PBE+U run on SrPbTi2O6 [Pmm2] (remark: doubtful) finished: directionally averaged hole effective mass (harmonic mean) = 1.473 m_e